Compound	Symmetry	Theory	Density of states at the Fermi level [per eV per atom]
NiRh₂	Immm	r2SCAN meta-GGA	1.39
V₆IrAl	Amm2	r2SCAN meta-GGA	0.41
Heusler DyAg₂In	-	r2SCAN meta-GGA	0.33
Ag5Cu2F12	Cm	r²SCAN+U	0.25
Pd₆AgAu₂	C2/m	r2SCAN meta-GGA	0.98
Ag3NpF8	I4/mmm	r²SCAN+U	0.64
LaPdCd	P-62m	r2SCAN meta-GGA	0.70
RhPt12Sb3	P4/mmm	r2SCAN meta-GGA	0.64
Sc₈CuC₄	I4/m	r2SCAN meta-GGA	0.49
Ag₁₂Au₃In	P4/mmm	r2SCAN meta-GGA	0.26
Sc₅AgAu₄	P4/mmm	r2SCAN meta-GGA	0.61
ThRu2SiC	Cmcm	r2SCAN meta-GGA	0.37
LaPd₄Sb	Cmmm	r2SCAN meta-GGA	0.45
Y₂CuIn₃	P3m1	r2SCAN meta-GGA	0.15
Y₂RuIn₃	P6₃/mmc	r2SCAN meta-GGA	0.51
BaLaAu₂	P4/mmm	r2SCAN meta-GGA	0.92
silver gallium telluride	R3m	r²SCAN+rVV10	0.18
Ba2AuSe	Cmcm	r²SCAN+rVV10	0.66
ZrNi₂Al₃	P6/mmm	r2SCAN meta-GGA	0.39
Hf₃CoGe₃	C2/m	r2SCAN meta-GGA	0.39
La₂NiAu₃Ga₄	P-4m2	r2SCAN meta-GGA	0.55
LiPa₂PuS₄	P2/m	r2SCAN meta-GGA	0.49
Sr₂Cu₃GaSn₄	P-4m2	r2SCAN meta-GGA	0.37
SmTiGe	P4/nmm	r2SCAN meta-GGA	0.61